First-principles data

A Ga atom (bonded to 4 O; 3.25 Å from the defect) at interstitial H (charge +1; as a hydroxyl; nearest metals Zn at 2.6 Å, In at 2.7 Å, In at 2.8 Å, Ga at 3.2 Å and Ga at 3.2 Å) in amorphous InGaZnO4 of low density (5.53 g/cm³) was studied in LAK on r²SCAN geometries (remark: such values missed their lab check; a learned potential made the glass; includes a lasting rearrangement of the glass; the sign means little, as η is near 1), where its ⁷¹Ga quadrupole coupling C_Q (eQV_zz/h) equals -14.0 MHz.